Simulation summary

TiMo$_{2}$SnS$_{8}$ (C2/m) | PET-MAD-S 1.6 (machine-learned potential) | ΔH$_{f}$: -0.82 eV/atom
zinc-blende InP (F-43m), (110) surface, 4.2 Å film | GGA-PBE | surface energy σ: 0.46 J/m² [measured: surface energy 0.86 J/m² (single crystal, (110) face, indentation bend fracture)]